Computed values

## bilayer of PtSSe (S-Pt-Se from the bottom) on PtSSe (Se-Pt-S from the bottom) sliding from AcB CaB to AcB AbC stacking, site letters run upward through the stack, cations lowercase and anions uppercase
r2SCAN+rVV10 results
remark: not checked against measurements
area-normalised energy barrier to interlayer sliding: 2.336 meV Å⁻²
critical shear stress for interlayer sliding: 570 MPa
C11 component of the monolayer's 2D stiffness tensor: 86.8 N/m
C12 component of the monolayer's 2D stiffness tensor: 23.6 N/m